Simulation summary

orthorhombic NaRb2Se4Ta (space group Fddd) by r2SCAN+rVV10 → mean Bader basin volume (Rb) 32.4 Å³, mean Bader basin volume (Na) 9.4 Å³, mean Bader basin volume (Ta) 16.4 Å³, mean Bader basin volume (Se) 45.6 Å³
triclinic LuPSe4 (space group P-1) by r2SCAN+rVV10 → volume 26.3 Å³ per atom